[r2SCAN+rVV10] perovskite modification of LaScO3, Pnma symmetry, no applied stress (remark: not checked against measurements): mean bond length of La = 2.518 Å, shortest bond of La = 2.380 Å, effective coordination number of La = 6.6, largest displacement of La from its ideal site = 0.26 Å, mean bond length of Sc = 2.098 Å, shortest bond of Sc = 2.091 Å
[r2SCAN+rVV10] perovskite modification of LaGaO3, Pnma symmetry, no applied stress (remark: not checked against measurements): mean bond length of La = 2.592 Å, effective coordination number of La = 8.6, mean bond length of Ga = 1.977 Å, effective coordination number of Ga = 6